r²SCAN run on FeCo2Ni2 (R3m) finished: theoretical band gap = 0.00 eV
r²SCAN run on Co3NiCu3 (Imm2), (010) surface, 3.5 Å film finished: theoretical band gap = 0.00 eV